Calculations on a Zn atom (bonded to 4 O; 3.58 Å from the defect) at interstitial H (charge -1; as a hydroxyl; nearest metals Zn at 2.5 Å, Zn at 2.5 Å, In at 2.5 Å, Zn at 2.6 Å and Zn at 2.8 Å) in amorphous oxide of In and Zn in the atomic ratio 1:2 with HSE06 on r²SCAN geometries (remark: such values missed their lab check; a learned potential made the glass; metals trap two of the electrons, and in HSE06 such forms are almost never as stable as charge +1) yield a ⁶⁷Zn quadrupolar coupling constant C_Q of 37.2 MHz.
Calculations on one Pt atom on free-standing pristine monolayer 1T-PtS2 with HSE06+rVV10 on r²SCAN+rVV10 geometries (remark: the same calculation in r2SCAN+rVV10 missed its lab check) yield a binding energy at the global-minimum site with respect to the free atom, positive if bound of 3.11 eV and a transition-state energy relative to the isolated atom, for passage through the sheet of 0.08 eV.
Calculations on an ordered monolayer of the thiol C6HF5S (R-SH → RS* + H*, R = pentafluorophenyl, H* on a surface anion) on Al2O3(0001) (α phase, clean surface) (2.56 molecules/nm², 1 per cell) with BEEF-vdW on rev-vdW-DF2 geometries (remark: not checked against measurements) yield a per-molecule reaction energy ΔEr (from the uncoated surface and gaseous reactant, ΔEr < 0 favorable) of -1.68 eV.
With binary-encounter-Bethe (BEB) theory on Hartree-Fock orbitals with an ωB97M-V threshold, we obtain for gaseous Sn(OMe)3 (name: trimethoxotin) (remark: not checked against measurements) an electron-impact TICS at 10 eV of 0.135 Å², an electron-impact TICS at 12 eV of 0.371 Å², an electron-impact TICS at 15 eV of 1.65 Å², an electron-impact TICS at 20 eV of 4.73 Å², an electron-impact TICS at 30 eV of 9.93 Å² and an electron-impact TICS at 50 eV of 14.6 Å².